Within DFT-PBEsol, C-site Re (ReC) in 4H-silicon carbide (No. 186) (4H polytype, quasi-cubic (k) C site, charge +3, Re relaxed off the site) (remark: from a small supercell, whose images affect the defect strongly) is found to have a closest Re···C contact distance among C atoms adjacent to Re or to its site before relaxation of 2.23 angstrom, a radial force constant for the shortest Re–C contact (counting C atoms neighbouring Re or its unrelaxed site) of 8.2 eV/Å², an interatomic distance from Re to each of its 2 nearest Si among the neighbours of Re and of its original site of 2.29 angstrom, a Re–Si bond-stretching force constant k (2 closest Si among the neighbours of Re and of its original site) of 14.4 eV/Å², a d(Re–Si) for the 3rd closest Si neighboring Re or its starting site of 2.32 angstrom and a k_stretch(Re–Si) for the 3rd closest Si to Re among those adjacent to it or to its initial site of 13.4 eV/Å².